First-principles data

Within PBEsol ΔSCF on r2SCAN+rVV10 geometries, a surface W atom (bonded to 10 W, and to F of the adsorbate; 0.1 Å above the adsorbate-free surface's top heavy atom; one of 4 alike) beside reacted SiF4 (split into F3Si (on W) and F (on W)) on uncovered (110) face of tungsten (0.88 nm⁻² coverage) (remark: its lab check passed, but had no case like this; other products may be lower) is found to have a core-level W 4f7/2 binding energy (from the Fermi level, calibrated to one measured line) of 31.38 eV and a core-level W 4f7/2 binding-energy shift (relative to the substrate's own line) of -0.01 eV.